Computed values

[MS0] GeTe in P3m1, sheet, 2 layers (remark: doubtful): electron affinity = 4.04 eV; vs measured: GeTe (R3m): electron affinity 4.2 eV (2e+20 carriers per cm³, from Al-Al2O3-GeTe junction, tunnelling)